Formula & Method & Remark & Energy of the defect at the boundary minus that of the same defect in bulk NiSi [eV] \\
\hline
diffusion of the pair of substitutional Cl and a vacancy on Si sites along the (101) twin boundary in MnP-type NiSi & r2SCAN & not checked against measurements & -0.93 \\